formula	case	method	remark	highest filled level relative to the polar Pca21 phase's (aligned at the anions) [eV]	lowest empty level relative to the polar Pca21 phase's (aligned at the anions) [eV]
monoclinic ZrO2, space group P21/c, doped with gadolinium (12.5% of cation sites) and containing 3.12% compensating oxygen vacancies	fully relaxed, single Zr28Gd4O62 SQS	HSE06 on r²SCAN+rVV10 geometries	not checked against measurements; a more distorted form of the stress-free polar phase is lower; 4f levels left out	-0.05	0.03